Crystal  Space group  System  Functional  Remark  Result
NiRhAs  P4/nmm, tetragonal  conduction-band electrons  r2SCAN+SOC  The undoped crystal's own electrons and holes change the coefficient by 10 μV/K or more up to 10²¹ per cm³ at 300 K, up to 10²¹ at 600 K and up to 10²¹ at 900 K, and the second set's often at heavier doping and lower temperature too. Those values hang on the overlap, and on giving electrons and holes the same relaxation time. r2SCAN can close a real gap. HSE06 gives these bands no gap  Seebeck coefficient α for a doping density of 1e+18/cm³ at 900 K -15 uV/K; Seebeck coefficient α for a doping density of 1e+19/cm³ at 900 K -15 uV/K; Seebeck coefficient α for a doping density of 1e+20/cm³ at 900 K -15 uV/K; Seebeck coefficient α for a doping density of 1e+21/cm³ at 900 K -14 uV/K
Sr6AlMo3O14  C2  -  r2SCAN+U and HSE06  -  C44 66.2 GPa; C55 101 GPa; C66 68.3 GPa; C15 3.2 GPa; C25 -2.9 GPa; C35 10.6 GPa
Ga7AlSb8  F-43m, cubic  -  HSE06+SOC  -  Seebeck coefficient S of the undoped material at 600 K -319 uV/K; Seebeck coefficient S of the undoped material at 900 K -216 uV/K
copper(II) nitrate  P-1, triclinic  -  r2SCAN+rVV10  -  average vibrational frequency of the copper atoms 186 cm⁻¹; average vibrational frequency of the nitrogen atoms 927 cm⁻¹; average vibrational frequency of the oxygen atoms 507 cm⁻¹